First-principles data

elementary step Si2H6(ads) + F(ads) → SiH3SiH2(ads) + HF(ads) on the Si-terminated (110) surface of Mo3Si
functional: harmonic transition-state theory on r²SCAN+rVV10//rev-vdW-DF2
remark: the same calculation in rev-vdW-DF2 missed its lab check on barriers; an adsorbate has partly split
log10 of the forward rate constant in site⁻¹ s⁻¹ at 200 °C and unit coverages: -0.4
log10 of the forward rate constant in site⁻¹ s⁻¹ at 300 °C and unit coverages: 1.9
log10 of the forward rate constant in site⁻¹ s⁻¹ at 400 °C and unit coverages: 3.6
log10(k_rev/s⁻¹) at 300 °C, per site at unit coverages: 6.5

Mo(HBr)(NH2)Br3_ads → Mo(NH2)Br3_ads + HBr_ads on Mo2N(001) (β phase, Mo/N surface termination)
functional: harmonic transition-state theory on optB88-vdW//rev-vdW-DF2
remark: the same calculation in rev-vdW-DF2 missed its lab check on barriers
log10 of the rate constant of the forward reaction in s⁻¹ at 200 °C: 11.4
log10 of the rate constant of the forward reaction in s⁻¹ at 300 °C: 11.8
log10 of the rate constant of the forward reaction in s⁻¹ at 400 °C: 12.0
log10(k_rev/s⁻¹) at 300 °C, per site at unit coverages: 10.1

the reaction BH2N(CH3)2* → BHN(CH3)2* + H* on Mo(321)
functional: harmonic transition-state theory on rev-vdW-DF2
remark: this method missed its lab check on barriers
log10 of the rate constant of the forward reaction in s⁻¹ at 200 °C: 12.2
log10 of the rate constant of the forward reaction in s⁻¹ at 300 °C: 12.4
log10 of the rate constant of the forward reaction in s⁻¹ at 400 °C: 12.6
log10(k_rev/s⁻¹) at 300 °C, per site at unit coverages: 7.3
log10 of the reaction probability per gas-surface collision at 300 °C: 0.0

the reaction Ir(acac)(CO)2* → Ir(CH3C(O)CC(CH3)O)(CO)2* + H* on Ir(111) precovered with 7.4 Si per nm², 1.61 nm² cell, acac: acetylacetonate
functional: harmonic transition-state theory on RPBE//rev-vdW-DF2
remark: may be too fast, as any rise to the separated fragments isn't counted
log10 of the rate constant of the forward reaction in s⁻¹ at 200 °C: 0.9
log10 of the rate constant of the forward reaction in s⁻¹ at 300 °C: 3.2
log10 of the rate constant of the forward reaction in s⁻¹ at 400 °C: 4.9
log10 of the reaction probability per gas-surface collision at 300 °C: -11.8

Rh(C2H5)(PF3)2* → Rh(C2H4)(PF3)2* + H* on Rh(111)
functional: harmonic transition-state theory on RPBE//rev-vdW-DF2
log10 of the rate constant of the forward reaction in s⁻¹ at 200 °C: 4.5
log10 of the rate constant of the forward reaction in s⁻¹ at 300 °C: 5.8
log10 of the rate constant of the forward reaction in s⁻¹ at 400 °C: 6.8
log10(k_rev/s⁻¹) at 300 °C, per site at unit coverages: 6.3

decomposition of adsorbed CCHCHCC to adsorbed CHCHC and adsorbed C2 on Al/Sc-terminated Al3Sc(111)
functional: harmonic transition-state theory on rev-vdW-DF2
remark: this method missed its lab check on barriers; the surface itself rearranges
log10 of the rate constant of the forward reaction in s⁻¹ at 200 °C: 2.8
log10 of the rate constant of the forward reaction in s⁻¹ at 300 °C: 4.4
log10 of the rate constant of the forward reaction in s⁻¹ at 400 °C: 5.5
log10(k_rev/s⁻¹) at 300 °C, per site at unit coverages: 3.6

bond scission in CCHCH2CCCHCHC* to give CCH2CHC* and CCHCHC* on Ru(0001) with a pre-existing CN adlayer of density 2.0 nm⁻², 1.02 nm² of surface per periodic cell
functional: harmonic transition-state theory on rev-vdW-DF2
remark: this method missed its lab check on clean surfaces' barriers; close to its periodic image, so may depend on the cell's size
log10 of the rate constant of the forward reaction in s⁻¹ at 200 °C: 4.4
log10 of the rate constant of the forward reaction in s⁻¹ at 300 °C: 5.9
log10 of the rate constant of the forward reaction in s⁻¹ at 400 °C: 7.0
log10(k_rev/s⁻¹) at 300 °C, per site at unit coverages: 1.5

fragmentation of surface-bound Al(N(CH3)2)3F into Al(N(CH3)2)2F and N(CH3)2 adsorbates on the aluminum-terminated (100) face of RuAl
functional: harmonic transition-state theory on rev-vdW-DF2
remark: this method missed its lab check on barriers
log10 of the rate constant of the forward reaction in s⁻¹ at 200 °C: 7.6
log10 of the rate constant of the forward reaction in s⁻¹ at 300 °C: 8.5
log10 of the rate constant of the forward reaction in s⁻¹ at 400 °C: 9.2
log10(k_rev/s⁻¹) at 300 °C, per site at unit coverages: 4.6

the reaction CF2C(O)CHC(CF2)O* → CF2C(O)CHC(CF)O* + F* on Cu(111)
functional: harmonic transition-state theory on optB88-vdW//rev-vdW-DF2
remark: the same calculation in rev-vdW-DF2 missed its lab check on barriers
log10 of the rate constant of the forward reaction in s⁻¹ at 200 °C: 3.9
log10 of the rate constant of the forward reaction in s⁻¹ at 300 °C: 5.6
log10 of the rate constant of the forward reaction in s⁻¹ at 400 °C: 6.8
log10(k_rev/s⁻¹) at 300 °C, per site at unit coverages: 7.4

the reaction CH3NHCH2CH2N(CH3)CH3* → CH3N(CH3)CH2CH2NCH3* + H* on Ni/Si-terminated NiSi(111)
functional: harmonic transition-state theory on optB88-vdW//rev-vdW-DF2
remark: the same calculation in rev-vdW-DF2 missed its lab check on barriers
log10 of the rate constant of the forward reaction in s⁻¹ at 200 °C: 8.6
log10 of the rate constant of the forward reaction in s⁻¹ at 300 °C: 9.5
log10 of the rate constant of the forward reaction in s⁻¹ at 400 °C: 10.1
log10(k_rev/s⁻¹) at 300 °C, per site at unit coverages: 1.1
log10 of the reaction probability per gas-surface collision at 300 °C: 0.0

reaction Ti(N(CH3)2)4* → Ti(CH3NCH2)(N(CH3)2)3* + H* on Si-terminated C54-TiSi2(111) precovered with 17.6 Ti per nm², 1.82 nm² of surface per periodic cell
functional: harmonic transition-state theory on r²SCAN+rVV10//rev-vdW-DF2
remark: the same calculation in rev-vdW-DF2 missed its lab check on clean surfaces' barriers; the program warned about an electronic state; the barrier may be too high, as the path starts above the reactants' lowest state; may be too fast, as any rise to the separated fragments isn't counted
log10 of the rate constant of the forward reaction in s⁻¹ at 200 °C: 9.2
log10 of the rate constant of the forward reaction in s⁻¹ at 300 °C: 9.7
log10 of the rate constant of the forward reaction in s⁻¹ at 400 °C: 10.0

the reaction Si3H8* → SiH3SiH2* + SiH3* on Si-terminated MnP-type RhSi(011) (axes b < a < c)
functional: harmonic transition-state theory on optB88-vdW//rev-vdW-DF2
remark: the same calculation in rev-vdW-DF2 missed its lab check on barriers; it probably has a faster way to split; only an estimate, as no saddle converged
log10 of the rate constant of the forward reaction in s⁻¹ at 200 °C: 6.2
log10 of the rate constant of the forward reaction in s⁻¹ at 300 °C: 7.6
log10 of the rate constant of the forward reaction in s⁻¹ at 400 °C: 8.5
log10 of the reaction probability per gas-surface collision at 300 °C: -3.7

Cl loss from SiHCl3* to give SiHCl2* and Cl* on the Si-terminated (10-11) facet of hexagonal-phase MoSi2
functional: harmonic transition-state theory on rev-vdW-DF2
remark: this method missed its lab check on barriers; the saddle is mainly another motion than the bond's breaking; further bonds break past the saddle
log10 of the rate constant of the forward reaction in s⁻¹ at 200 °C: 8.5
log10 of the rate constant of the forward reaction in s⁻¹ at 300 °C: 9.1
log10 of the rate constant of the forward reaction in s⁻¹ at 400 °C: 9.5
log10(k_rev/s⁻¹) at 300 °C, per site at unit coverages: 2.7
log10 of the reaction probability per gas-surface collision at 300 °C: -3.6

Al(CH2CHCH2)I(a) → Al(CH2CHCH2)(a) + I(a) on RhAl(110)-Al/Rh
functional: harmonic transition-state theory on RPBE//rev-vdW-DF2
remark: DFT didn't follow the whole path
log10 of the rate constant of the forward reaction in s⁻¹ at 200 °C: 12.5
log10 of the rate constant of the forward reaction in s⁻¹ at 300 °C: 12.6
log10 of the rate constant of the forward reaction in s⁻¹ at 400 °C: 12.6
log10(k_rev/s⁻¹) at 300 °C, per site at unit coverages: 6.6

SiHCl2* dissociation to SiHCl* + Cl* on Si-terminated PtSi(011) (cell axes ordered b < a < c)
functional: harmonic transition-state theory on optB88-vdW//rev-vdW-DF2
remark: the same calculation in rev-vdW-DF2 missed its lab check on barriers; no saddle was found on the path
log10 of the rate constant of the forward reaction in s⁻¹ at 200 °C: 9.4
log10 of the rate constant of the forward reaction in s⁻¹ at 300 °C: 10.1
log10 of the rate constant of the forward reaction in s⁻¹ at 400 °C: 10.6
log10(k_rev/s⁻¹) at 300 °C, per site at unit coverages: 7.7

scission of surface-bound CH3NH2 into surface-bound CH3 and NH2 on W(110)
functional: harmonic transition-state theory on RPBE//rev-vdW-DF2
remark: only an estimate, as no saddle converged
log10 of the rate constant of the forward reaction in s⁻¹ at 200 °C: -1.6
log10 of the rate constant of the forward reaction in s⁻¹ at 300 °C: 0.7
log10 of the rate constant of the forward reaction in s⁻¹ at 400 °C: 2.4
log10(k_rev/s⁻¹) at 300 °C, per site at unit coverages: -8.3
log10 of the reaction probability per gas-surface collision at 300 °C: -9.8

the reaction SiClF2* → SiF2* + Cl* on Si-terminated TaSi2(10-12)
functional: harmonic transition-state theory on r²SCAN+rVV10//rev-vdW-DF2
remark: the same calculation in rev-vdW-DF2 missed its lab check on barriers
log10 of the rate constant of the forward reaction in s⁻¹ at 200 °C: 9.4
log10 of the rate constant of the forward reaction in s⁻¹ at 300 °C: 9.9
log10 of the rate constant of the forward reaction in s⁻¹ at 400 °C: 10.3
log10(k_rev/s⁻¹) at 300 °C, per site at unit coverages: 8.4

reaction iPr-amd* → CH3CH(CH3)NC(CH3)NC(CH3)CH3* + H* on Co/Si-terminated CoSi(100), iPr-amd: N,N'-diisopropylacetamidinate
functional: harmonic transition-state theory on optB88-vdW//rev-vdW-DF2
remark: the same calculation in rev-vdW-DF2 missed its lab check on barriers
log10 of the rate constant of the forward reaction in s⁻¹ at 200 °C: 3.4
log10 of the rate constant of the forward reaction in s⁻¹ at 300 °C: 5.0
log10 of the rate constant of the forward reaction in s⁻¹ at 400 °C: 6.1
log10(k_rev/s⁻¹) at 300 °C, per site at unit coverages: 7.6

reaction Ni(CH2CHCH2)(Cp)* → Ni(CH2CHCH2)* + (Cp)* on Al/Ni-terminated NiAl(110)
functional: harmonic transition-state theory on optB88-vdW//rev-vdW-DF2
remark: the same calculation in rev-vdW-DF2 missed its lab check on barriers; the saddle is mainly another motion than the bond's breaking
log10 of the rate constant of the forward reaction in s⁻¹ at 200 °C: -0.1
log10 of the rate constant of the forward reaction in s⁻¹ at 300 °C: 2.0
log10 of the rate constant of the forward reaction in s⁻¹ at 400 °C: 3.6
log10(k_rev/s⁻¹) at 300 °C, per site at unit coverages: -3.8
log10 of the reaction probability per gas-surface collision at 300 °C: -8.9

CH3CH2CH2CH3* → CH3CH2CH2CH2* + H* on the Si-terminated tetragonal WSi2(112) surface
functional: harmonic transition-state theory on optB88-vdW//rev-vdW-DF2
remark: the same calculation in rev-vdW-DF2 missed its lab check on barriers
log10 of the rate constant of the forward reaction in s⁻¹ at 200 °C: -2.3
log10 of the rate constant of the forward reaction in s⁻¹ at 300 °C: 0.1
log10 of the rate constant of the forward reaction in s⁻¹ at 400 °C: 1.8
log10(k_rev/s⁻¹) at 300 °C, per site at unit coverages: -6.6
log10 of the reaction probability per gas-surface collision at 300 °C: -11.3

Al(CH3)_ads + H_ads → Al_ads + CH4_ads on the (111) surface of nickel
functional: harmonic transition-state theory on rev-vdW-DF2
remark: this method missed its lab check on barriers
log10 of the forward rate constant in site⁻¹ s⁻¹ at 200 °C and unit coverages: -7.2
log10 of the forward rate constant in site⁻¹ s⁻¹ at 300 °C and unit coverages: -3.7
log10 of the forward rate constant in site⁻¹ s⁻¹ at 400 °C and unit coverages: -1.3
log10(k_rev/s⁻¹) at 300 °C, per site at unit coverages: 1.5

the reaction COOH* → CO* + OH* on Si-terminated CoSi2(111)
functional: harmonic transition-state theory on RPBE//rev-vdW-DF2
log10 of the rate constant of the forward reaction in s⁻¹ at 200 °C: 6.2
log10 of the rate constant of the forward reaction in s⁻¹ at 300 °C: 7.5
log10 of the rate constant of the forward reaction in s⁻¹ at 400 °C: 8.4
log10(k_rev/s⁻¹) at 300 °C, per site at unit coverages: -2.8

splitting of surface-bound CH2OH into surface-bound CH2 and OH on the nitrogen-terminated (10-11) face of the epsilon phase of TaN
functional: harmonic transition-state theory on RPBE//rev-vdW-DF2
log10 of the rate constant of the forward reaction in s⁻¹ at 200 °C: 9.3
log10 of the rate constant of the forward reaction in s⁻¹ at 300 °C: 10.0
log10 of the rate constant of the forward reaction in s⁻¹ at 400 °C: 10.5
log10(k_rev/s⁻¹) at 300 °C, per site at unit coverages: -8.8

CHCHCHC(a) → CCHCHC(a) + H(a) on IrAl(110)-Al/Ir
functional: harmonic transition-state theory on RPBE//rev-vdW-DF2
log10 of the rate constant of the forward reaction in s⁻¹ at 200 °C: 9.4
log10 of the rate constant of the forward reaction in s⁻¹ at 300 °C: 10.0
log10 of the rate constant of the forward reaction in s⁻¹ at 400 °C: 10.4
log10(k_rev/s⁻¹) at 300 °C, per site at unit coverages: 7.0